{"compound": "KLiS", "space_group": "P4/nmm, tetragonal", "system": "(100) surface plane, 8.5 Å slab", "method": "HSE", "ionisation energy [eV]": 4.51}
{"compound": "YAgS2", "space_group": "C2/m", "system": "(100) surface, 13.0 Å film", "method": "HSE", "ionisation energy [eV]": 5.47}
{"compound": "SrRhO6I", "space_group": "P312, trigonal", "system": "(11-20) surface plane, 5.2 Å slab", "method": "r²SCAN", "ionisation energy [eV]": 5.78}
{"compound": "RbSrSb", "space_group": "P4/nmm, tetragonal", "system": "(100) surface plane, 8.4 Å slab", "method": "LDA", "ionisation energy [eV]": 3.46}